Calculated properties

Crystal & Space group & Case & Functional & Computed energy gap [eV] \\
\hline
Y$_3$Pd$_2$Al & P4/mmm & (110)-oriented surface, film thickness 9.8 Å & r²SCAN & 0.0 \\